r²SCAN gives Mn2Fe5Pt (space group Imm2) (remark: not the ground state) a net magnetic moment μ of 2.76 μB/atom.
HSE gives Pb2Cr3As2O2 (space group I-4m2) a net magnetic moment μ of 0.38 μB/atom.